Calculated properties

compound & system & method & remark & result \\
\hline
reaction Ru(acac)2(CO)2* → Ru(acac)(CO)2* + acac* on Ru(10-15) precovered with 1.2 acac per nm² & 1.69 nm² cell, acac: acetylacetonate & RPBE//rev-vdW-DF2 & DFT didn't follow the whole path; the top lies below the separated reactants or products & apparent activation barrier, referenced to the gas-phase reactant 1.39 eV \\
the reaction NH3* → NH2* + H* on Mo(321) precovered with 6.3 I per nm² & 1.11 nm² cell & r2SCAN+rVV10//rev-vdW-DF2 & the same calculation in rev-vdW-DF2 missed its lab check on clean surfaces' barriers; the barrier may be too high, as the path starts above the reactants' lowest state; the layer rearranges into a higher form than its reference, and a lower one may exist; any barrier to entering the layer is left out & apparent activation barrier, referenced to the gas-phase reactant -0.04 eV \\
reaction SiH$_3$N(CH$_3$)$_2$* → N(CH$_3$)$_2$* + SiH$_3$* on Ni/Si-terminated NiSi(111) precovered with 1.9 (Cp) per nm² & 1.54 nm² surface supercell & rev-vdW-DF2 & this method missed its lab check on clean surfaces' barriers; a lower path, on which other bonds change too, may exist; any barrier to entering the layer is left out & apparent activation barrier, referenced to the gas-phase reactant -0.34 eV \\
chlorine transfer to the surface (RuCl4* → RuCl3* + Cl*) on Al-terminated RuAl(100) with an initial Al adatom density of 14.9 nm⁻² & lateral cell area: 1.07 nm² & RPBE//rev-vdW-DF2 & the saddle has no imaginary mode on a rigid slab; the layer is metastable; the saddle is mainly another motion than the bond's breaking & apparent activation barrier, referenced to the gas-phase reactant -4.28 eV; ΔΔE_TS (covered − clean, each vs. gas phase) 0.75 eV \\